DFT results

| Compound | Method | Remark | Result |
|---|---|---|---|
| C_Te point defect in suspended monolayer 2H-MoTe₂ | HSE06 | a lower bound, as the guest's own compounds aren't counted; not checked against measurements | formation energy for q = 0, Mo-rich, with μ_C set by graphite 2.18 eV; formation energy for q = 0, Te-rich, with μ_C set by graphite 2.68 eV |
| Sn_Se point defect in suspended monolayer 2H-WSe₂ | rev-vdW-DF2 | not checked against measurements | formation energy when neutral (from α-Sn and solid Se) 2.87 eV |